Calculated properties

According to r²SCAN, an O atom (bonded to 3 Ga; 2.94 Å from the defect) at an O vacancy holding one H (charge +1; as H on metal; the missing O was bonded to 1 Ga and 2 Zn; nearest metals Ga at 1.8 Å, Zn at 2.1 Å, Zn at 2.8 Å, In at 3.1 Å and Ga at 3.7 Å) in a-InGaZnO4 (low density, 4.75 g/cc) (remark: not checked against measurements; a learned potential made the glass; without the cell's charged background, about 0.2 eV higher per unit of positive charge; with the core hole its sign may differ) has an initial-state O 1s binding-energy shift (relative to its element's mean in the defect-free film) of 0.54 eV and an initial-state O 1s binding-energy shift (relative to the same atom without the defect) of 0.21 eV.